Calculated properties

Task: estimate the r2SCAN with semicore states result for an O atom (bonded to 1 Ga and 2 Zn at 1.86 to 1.99 Å) in melt-quenched amorphous InGaZnO4 (quench rate 270 K/ps) (defect-free quenched configuration #3) (remark: such values missed their lab check; a learned potential made the glass).
Answer: ¹⁷O quadrupole coupling constant (C_Q) 4.79 MHz